First-principles data

According to DFT-PBE, TiTaNbC3 [Imm2] has a lattice constant a of 3.137 Å, a lattice constant b of 4.434 Å, a lattice constant c of 9.407 Å, a density of 9.080 g/cm³, a mean distance to the nearest neighbour of 2.202 Å and a shortest distance between two atoms of 2.195 Å.